Simulation summary

When HgTe (mercuric telluride) [P6_3/mmc] (1 GPa) is calculated with optB86b-vdW (remark: doubtful), the mean Fermi velocity is 3.376 10⁵ m/s.